First-principles data

Within rev-vdW-DF2//r²SCAN+rVV10, the reaction O-H* + GeMe4 → O-GeMe3* + CH4 (first ligand exchange) on (101)-oriented alpha-cristobalite SiO₂ with a silanol number of 4.9 OH/nm2 (all single silanols) (1.63 nm² surface cell) (remark: r2SCAN+rVV10 missed its lab check on barriers) is found to have an activation energy from the adsorbed state of 1.48 eV, a TS energy relative to isolated reactants of 1.09 eV, an Ea,rev (from adsorbed products) of 2.32 eV and an effective barrier with desorption included (largest climb from any state to a later one along the reaction path) of 1.48 eV. The etch step (*Si)2(*SiF)Si• + CF4(g) → (*Si)2(*SiF)SiF + CF3(g) (the dangling bond taking F from CF4) on Si(100)-(2×1) surface with every surface dimer terminated by one F per atom (surface unit cell of 1.18 nm²) was studied in HSE06-D3(BJ)//r²SCAN+rVV10 (remark: this method missed its lab check on barriers; semilocal DFT tends to lower or remove radicals' barriers), where its activation energy from the adsorbed state equals 1.44 eV, its transition state energy with respect to the separated reactants equals 1.28 eV, its Ea,rev (from the adsorbed products) equals 1.49 eV and its overall activation energy with desorption included, taken as the largest climb from any state to a later one equals 1.44 eV.